DFT results

* Zr<sub>3</sub>As<sub>2</sub>O<sub>3</sub> (Cmcm, no. 63): hybrid DFT (HSE06) (remark: doubtful: it includes the strain energy of another functional's geometry) E<sub>f</sub> -2.1 eV per atom
* ZnRbK<sub>3</sub>As<sub>2</sub> (R3m, no. 160): WC (remark: doubtful: it includes the strain energy of another functional's geometry) E<sub>f</sub> -0.4 eV per atom
* Pt<sub>3</sub>Mo (P4/mmm, no. 123): DFT-LDA E<sub>f</sub> -0.3 eV per atom
* LaBaNaBr<sub>6</sub> (P3, no. 143): GAM (remark: doubtful: it includes the strain energy of another functional's geometry) E<sub>f</sub> -1.9 eV per atom